scandium gallium antimonide Sc₅Ga₂Sb₂ (Cmce) | r2SCAN | μ_0M_s 0.054 T | DOS spin polarization at EF 53 %